DFT results

When Ba2BiSbO6 in R-3 is calculated with r²SCAN, the density is 7.39 g/cm3, the formation energy ΔEcp relative to the most competing phases is -42 meV/atom and the cohesive energy Ec is 4.81 eV atom⁻¹. When an interstitial H atom (H_i) in Pd3Tl in Pm-3m is calculated with r²SCAN, the binding energy of an extra hydrogen atom to the host lattice is 0.57 eV, the volume occupied by a single inserted H atom is 2.1 Å3 and the change in total magnetic moment of the cell on adding one H atom is 0.00 Bohr magnetons. We ran HSE06 on RbLaSe2 in R-3m and found that its calculated smallest direct gap is 3.38 eV. We ran RPBE on the (010) surface of Co2Ni3Al4 in C2/m (remark: on (010), nearest to Ni) and found that its dissociative adsorption barrier of gas-phase H2 (RPBE) is 0.26 eV, its RPBE transition-state energy for H2 dissociation is 0.17 eV and its RPBE dissociative adsorption energy of H2 (adjacent fragments) is -0.53 eV. We ran PBE on Al(100) homoepitaxy under −2% strain at 385 K and a deposition rate of 100 ML/s and found that its activation energy for terrace diffusion is 0.508 eV and its energy barrier for descending a step is 0.563 eV. We ran r²SCAN on the Ag/Si(110) contact with its 2-plane ZnS interlayer capped by P on the Ag side and found that its electron barrier height is 1.05 eV. We ran PET-MAD corrected by r²SCAN+rVV10, by classical dynamics on elpasolite cesium silver bismuth bromide (element: Ag, temperature: 600, vacancies: 0) (remark: an upper limit) and found that its log Ag tracer diffusivity (or upper bound) in the defect-free crystal at 600 K is -8.04 log₁₀ of cm²/s and its log₁₀ of the MD-simulated 600 K Ag ionic conductivity σ (defect-free lattice, DFT-corrected machine-learning potential, may be an upper limit) is -4.08 S/cm. We ran r²SCAN on MoO(PO4) in P4/n and found that its largest site-resolved magnetic moment is 0.40 Bohr magnetons, its net magnetization is 0.00 T and its min(E_non-FM) − EFM is -1 meV per magnetic atom.